Simulation summary

1T-HfS2 (P-3m1), sheet, 3 layers / PBE0@PBE / ionization potential: 7.20 eV